crystal, symmetry, functional, mean Bader basin volume V_Bader of Fe [Å³], mean Bader basin volume V_Bader of Ru [Å³], mean Bader basin volume V_Bader of Ga [Å³]
Fe1 Ga6 Ru5, Immm, DFT-r2SCAN, 12.0, 16.6, 11.3